Calculated properties

When a Cl atom (bonded to Al) of intact adsorbed AlMe2Cl on low-cristobalite SiO$_{2}$(101) with surface fluorine at an areal density of 4.9 nm⁻² (adsorption density 0.61 nm⁻²) is calculated with PBEsol ΔSCF on r2SCAN+rVV10 geometries (remark: not checked against measurements), the core-level Cl 2p3/2 binding-energy shift (relative to Cl bonded to Al in gaseous AlMe2Cl) is -0.81 eV. When a Cl atom (bonded to Al of the surface) of reacted HCl (split into Cl (on Al) and H (on O)) on bare amorphous Al2O3 (coverage 0.90 per nm²) is calculated with r2SCAN ΔSCF on r2SCAN+rVV10 geometries (remark: not checked against measurements; one small patch, and a learned potential made the glass; other products may be lower), the Cl 2p3/2 binding energy shift relative to Cl bonded to H in gas-phase HCl is -3.00 eV, the Cl 2p3/2 initial-state shift vs. H-bound Cl in HCl(g) is -1.30 eV and the final-state effect on the Cl 2p3/2 core-electron binding energy shift from Cl bonded to H in gaseous HCl is -1.70 eV. When a Cl atom (in C3H7ClSi; bonded to Si, and to Ru of the surface) of reacted Si(nPr)Cl3 (split into C3H7ClSi (on O and Ru) and 2 × Cl (on Ru)) on Ru(0001)-(2×2) with 0.25 ML of O in hcp sites (adsorption density 0.99 nm⁻²) is calculated with PBEsol ΔSCF on r2SCAN+rVV10 geometries (remark: not checked against measurements; other products may be lower), the core-level Cl 2p3/2 binding-energy shift (relative to Cl bonded to Si in gaseous Si(nPr)Cl3, after adding the adsorbate-free surface's work function) is -2.06 eV.